Ge$_2$Mo$_3$Si$_4$ [Immm] was studied in r2SCAN meta-GGA, where its net magnetic moment μ equals 0.0 Bohr magnetons per atom. Within r2SCAN meta-GGA, Li3Ag2Sc3In2O10 [P-3m1] is found to have a calculated bandgap of 2.6 eV. Within r²SCAN+rVV10, Cs$_4$Se$_4$Sn [P-43n] is found to have a calculated bandgap of 2.4 eV. Within r²SCAN+rVV10, the (10-14) face of Br$_3$Cl$_7$TeW$_6$ [R32] is found to have a surface energy σ of 0.3 J m⁻². Within r²SCAN+rVV10, hexagonal perovskite CdCl$_3$Cs is found to have a G-modulus of 13 GPa and a Young's modulus of 34 GPa. Within r2SCAN meta-GGA, La$_6$NbO$_{12}$ [R-3] is found to have a theoretical density of 6.08 g cm⁻³, an E$_{hull}$ (compound itself excluded from the hull) of 51 meV/atom, a crystal binding energy relative to isolated atoms of 6.86 eV per atom and an electronic density of states at the Fermi level N(E$_F$) of 0.52 per eV per atom. The (10-11) face of C$_2$Nb$_2$SnTa [P6$_3$/mmc] was studied in r2SCAN meta-GGA, where its surface energy σ equals 1.7 J m⁻². Ac$_2$GaLaN$_3$ [P2$_1$] was studied in r2SCAN meta-GGA, where its work function of the most stable termination of the lowest-energy surface equals 1.41 eV. Within DFT (PBEsol), the (10-12) face of BaPd [P6$_3$/mmc] is found to have a surface energy σ of 0.7 J m⁻². Within HSE06 hybrid DFT, Ag$_2$HgO$_4$Ti [P2/c] is found to have a calculated bandgap of 2.2 eV. Within HSE06 hybrid DFT, CdGa4Sb4Se [R3m] is found to have a calculated bandgap of 0.8 eV. Within r2SCAN meta-GGA, Au$_8$Ge$_8$KSc$_6$Sr [P3] is found to have a theoretical density of 8.78 g cm⁻³, an E$_{hull}$ (compound itself excluded from the hull) of 58 meV/atom, a crystal binding energy relative to isolated atoms of 4.22 eV per atom and an electronic density of states at the Fermi level N(E$_F$) of 0.29 per eV per atom. Within r2SCAN meta-GGA, the (10-12) face of Ge$_2$O$_6$Pb [P-31m] is found to have a surface energy σ of 1.2 J m⁻². Within r2SCAN meta-GGA, the (211) face of MoZn$_{12}$ [Im-3] is found to have a surface energy σ of 1.0 J m⁻². Within r2SCAN meta-GGA, the (121) face of Hf$_3$Ni$_4$Si$_4$ [Immm] (NM calculation) is found to have an electron work function of 4.4 eV. IrSSi [P2$_1$/c] was studied in r²SCAN+rVV10, where its atomic volume equals 16 Å^3/atom.